Computed values

## Zr2Se2S (C2/m, #12)
r²SCAN results
width of the photon-energy range with indefinite permittivity: 0.00 eV
C* value in CIELAB colour space: 9
L*: 55
CIELAB a*: 9
colour coordinate b*: 0.0
minimum plasma energy over polarizations: 2.97 eV

## Pt5TlP (P4/mmm, #123)
r²SCAN results
ρ: 17.82 g/cm³
energy relative to competing phases: -9 meV/atom
cohesive energy per atom: 5.13 eV per atom
D(E_F): 0.19 per eV per atom

## TiTa2Nb2 (C2/m, #12)
r²SCAN results
G-modulus: 40 GPa
Young's modulus (Y): 111 GPa

## Rh6In2Si (Fm-3m), (110) surface
r²SCAN results
surface energy per unit area: 1.60 J/m2

## chalcopyrite AgAlS2 (I-42d), temperature: 600, bands: hse06, carriers: holes, doping: 19
AMSET without the carriers' screening of phonons (r2SCAN's bands fitted to HSE06's, with spin-orbit coupling) results
thermoelectric power from AMSET for 10¹⁹ holes/cm³ at 600 K: 604 μV/K
maximum p-type power factor at 600 K from AMSET: 9.5 μW/(cm K²)
AMSET best-axis power factor S²σ at optimal hole doping at 600 K: 11.9 μW/(cm K²)
AMSET p-type PF_best/PF_worst at 600 K and the optimal doping for the best axis: 2.5
figure of merit zT at 600 K and optimal hole doping, using an assumed value of κ_l: 0.50

## ordered GdI0.5Cl2.5 (Pm, #6)
r²SCAN results
remark: the magnetic order is undecided
total magnetic moment per atom: 1.75 Bohr magnetons per atom

## RuAs12O20 (I23)
r²SCAN results
total magnetic moment per atom: 0.00 Bohr magnetons per atom

## Al2GeTe (I-42d)
r2SCAN+rVV10 results
hardening of the highest Raman-active phonon for 1% linear compression: 13.2 1/cm

## c-boron monoarsenide
HSE06 results
calculated band gap: 1.82 eV
measured: band gap 1.82 eV (zincblende)

## In2S3 (R-3c)
r²SCAN results
r2SCAN Boltzmann-transport lattice thermal conductivity κ_l along the best-conducting direction at 300 K: 4.44 W/(m·K)

## matlockite-type samarium oxide chloride, (001) surface
r²SCAN results
surface energy per unit area: 0.24 J/m2

## Sc4Zn3Ga (R-3m), (12-38) surface
r²SCAN results
surface energy per unit area: 1.54 J/m2

## K2ZnSnTe4 (I-42m, #121)
AMSET without the carriers' screening of phonons (r2SCAN's bands fitted to HSE06's, with spin-orbit coupling) results
ratio of POP to total scattering rate for holes in the pristine crystal at T = 900 K: 96 %
AMSET p-type PF_best/PF_worst at 900 K and the optimal doping for the best axis: 1.6
AMSET best-axis power factor S²σ at optimal hole doping at 900 K: 14.9 μW/(cm K²)
hole conductivity σ_p from AMSET (10¹⁹ holes/cm³, 900 K): 8 S/cm
hole mobility at p = 10¹⁹ cm⁻³ and 900 K (AMSET): 5 cm²/(V s)

## HfZrTaW3 (R3m), spin-orbit: if heavy
the Boltzmann equation for a metal (r2SCAN, scaled by Ziman's formula, with PBEsol's spin-orbit correction) results
phonon contribution to the resistivity at 77 K from Ziman's formula with the r2SCAN functional and any spin-orbit coupling (SOC) correction: 2.38 μΩ-cm

## η-Zr3V3N
r²SCAN results
largest local moment: 1.74 μ_B
saturation magnetic polarisation J_s: 0.01 T
magnitude of the spin polarisation P at the Fermi energy: 35 %

## ordered BeTe0.6Se0.4 (C2, #5)
r²SCAN results
formation energy: -0.63 eV per atom

## Fe2Zn (I4/mmm, #139)
r2SCAN+rVV10 results
largest local moment: 2.72 μ_B
saturation magnetic polarisation J_s: 1.63 T
magnitude of the spin polarisation P at the Fermi energy: 49 %
E(lowest non-FM order) − E(FM): 64 meV per magnetic atom

## Ba3Ag2S4 (C2/m, #12)
PBEsol, with HSE06's band energies results
ambipolar mobility: 13.7 cm²/(V s)

## CuHg2AlTe4 (Pmn21)
Slack's formula on r2SCAN's elastic constants results
lattice thermal conductivity at 300 K from the Slack model: 0.9 W/(m·K)

## Cu4Zn3Ga2 (R-3m, #166)
r²SCAN results
G-modulus: 36 GPa
Young's modulus (Y): 96 GPa

## dicalcium cuprate (Ca2CuO3) (Immm, #71)
r²SCAN results
largest local moment: 0.48 μ_B
saturation magnetic polarisation J_s: 0.00 T
E(lowest non-FM order) − E(FM): -84 meV per magnetic atom
measured: ordered moment 0.1 μB (for Cu, approximate value)

## ScInTe3 (R3m), temperature: 300, grain: 20
Boltzmann equation in r2SCAN+rVV10 results
isotropic average of the lattice thermal conductivity tensor at 300 K (Boltzmann transport, r2SCAN meta-GGA): 4.38 W/(m·K)
minimum principal component of κ_ph(300 K) from the BTE at the r²SCAN level: 1.46 W/(m·K)
κ_L anisotropy (max/min) at 300 K from the r²SCAN phonon BTE: 3.99
average relative linewidth ⟨Γ/ω⟩ at 300 K from the r2SCAN phonon Boltzmann equation: 1.23 %
off-diagonal share of the lattice thermal conductivity at 300 K from r2SCAN Boltzmann transport: 0.91 %
r2SCAN orientationally averaged lattice thermal conductivity κ_lat for 20 nm grains at 300 K: 1.48 W/(m·K)

## Sc2TiO5 (Cmcm), temperature: 300, grain: 20
r²SCAN results
r2SCAN Boltzmann-transport lattice thermal conductivity κ_l along the best-conducting direction at 300 K: 9.85 W/(m·K)
direction-averaged phonon thermal conductivity of the isotopically pure crystal at 300 K from the Boltzmann transport equation with r2SCAN: 9.30 W/(m·K)
r2SCAN BTE 4ph share of heat-carrying phonon scattering at T = 300 K: 7.1 %
phonon MFP at 50% of cumulative κ_L at 300 K from the Boltzmann transport equation with r2SCAN: 42.0 nm
lattice thermal conductivity κ_a at 300 K from r2SCAN BTE calculations: 9.70 W/(m·K)
phonon thermal conductivity along b at 300 K from r²SCAN Boltzmann transport calculations: 8.32 W/(m·K)

## Cd4O3(OH)2 (P-3m1)
r2SCAN+D4 results
formation energy: -1.24 eV per atom

## Ag2ZnIn2S5 (Cm, #8)
a fit to the RPA's screening (on r2SCAN's bands) results
screening parameter μ: 1.23 Å⁻¹

## Ca2Zn5Ge (Cmcm, #63)
r²SCAN results
ρ(300 K): 47.3 μΩ-cm

## LiPu4Ir3 (I4/mcm)
r²SCAN results
remark: the magnetic order is undecided
total magnetic moment per atom: 0.00 Bohr magnetons per atom

## Ca2B6O11 (P21/c)
r²SCAN results
calculated band gap: 6.31 eV

## KGdS2 (R-3m, #166)
r²SCAN results
G-modulus: 29 GPa
Young's modulus (Y): 73 GPa

## Y4In3 (R-3)
r²SCAN results
atomic volume: 27.5 A^3/atom

## Sn3Te2Se (P-3m1, #164), (10-10) surface
r²SCAN results
surface energy per unit area: 0.21 J/m2

## zircon-type gadolinium orthovanadate
Boltzmann equation in r2SCAN+U results
κ_C/(κ_P + κ_C) at T = 300 K (r2SCAN+U phonon BTE): 4.41 %
mean fractional linewidth ⟨Γ/ω⟩ at T = 300 K from the r2SCAN+U phonon Boltzmann equation: 1.96 %